First-principles data

| crystal | symmetry | system | method | remark | effective mass of electrons [m0] |
|---|---|---|---|---|---|
| ScTaO4 | P-4m2, No. 115 | at 5 GPa | DFT (PBEsol) | doubtful | 0.63 |
| Al2PAs | Cm, No. 8 | +0.8% biaxial strain in the (001) plane | DFT (PBE) | doubtful | 0.33 |